First-principles data

KAsS2 (C2/c) by r2SCAN+rVV10 => heat of formation -0.75 eV/atom
AlB2-type beryllium diboride by anisotropic Eliashberg theory in PBEsol => Tc (aniso. Eliashberg) 25.8 K
UZr2C3 (Immm) by DFT-r2SCAN => atomic volume 13.8 Å³ per atom
AlSbTe (Pnma) by DFT-r2SCAN => atomic volume 32.1 Å³ per atom
Li6NBr3 (Fm-3m) by r2SCAN+rVV10 => computed minimum direct band gap 2.91 eV
ZrCoAl (Cmcm) by DFT-PBE => magnetic moment 0.00 μB per atom
CaZnC3 (P6/mmm), wavelength: 532, thickness: 10 by PBEsol, for the best-conducting or the mean polarisation => lowest plasmon energy ħω_p (highest-conductivity or averaged polarization) 7.23 eV
CdInBr3 (Pm-3m) by DFT-r2SCAN => ρ 4.76 g/cm³, energy above the convex hull of competing phases 90 meV/atom, atomization energy per atom 2.35 eV/atom
Ra2ScSbO6 (Fm-3m) by DFT-r2SCAN => heat of formation -2.85 eV/atom
NaCrTiS4 (Pm) by r2SCAN+rVV10 => highest hole effective mass in any crystal direction 23.63 m_0, energy separation between the highest and second-highest valence bands at the VBM k-point 0.12 eV, smallest splitting between the lowest and next conduction bands near the conduction band minimum 0.00 eV, minimum splitting between the top two valence bands near the VBM 0.04 eV
Li4BaAl (Cmcm) by DFT-r2SCAN => atomic volume 28.2 Å³ per atom
diyttrium carbide (R-3m), wavelength: 633, thickness: 10 by PBEsol, from the optical spectrum => free-carrier plasma energy 2.68 eV
Ra2WO5 (Pna21) by G0W0 with spin-orbit coupling => computed band gap 4.78 eV
SnWO3F2 (P1) by DFT-r2SCAN => atomic volume 15.9 Å³ per atom
Lu3H2O3I (R3m) by DFT-HSE06 => computed minimum direct band gap 2.01 eV
LiHgB3O6 (P21/c) by DFT-HSE06 => computed minimum direct band gap 5.35 eV, computed SOC-corrected band gap 5.29 eV, ρ 4.33 g/cm³, energy above the convex hull of competing phases 37 meV/atom